At the DFT (r2SCAN) level, zinc blende ZnS (space group No. 216) (+1.6% biaxial strain parallel to (001), zero out-of-plane strain) shows a directionally averaged hole effective mass (harmonic mean) of 0.397 m_0, an energy relative to the unstrained structure of 5.059 meV atom⁻¹ and an average in-plane normal stress (+ tensile, − compressive) of 2.521 GPa. Experiment gives unstrained ZnS (zincblende, F-43m) a hole mass of 0.59 m_e (300 K).

According to DFT (LDA), NaNCO (space group No. 160) has a calculated minimum direct band gap of 4.510 eV.

At the DFT-PBEsol level, TaW2CN2 (space group P-6m2) shows a density of 15.81 g/cm^3, a mean nearest-neighbour (NN) spacing of 2.187 Å, an a-axis length of 2.896 Å, a lattice constant c of 8.512 Å and a W-site bond length averaged over the 6 nearest neighbours of 2.183 Å.

According to DFT-PBEsol, Nb3MoN4 (space group No. 187) has a single-crystal elastic constant C33 of 642.2 GPa, a single-crystal elastic constant C44 of 160.5 GPa, a ν_VRH of 0.276, an aggregate compressional wave velocity VP of 8.262 km/s, a S-wave velocity of the polycrystalline material of 4.596 km/s and a Debye temperature ΘD from the average sound velocity of 700.7 K.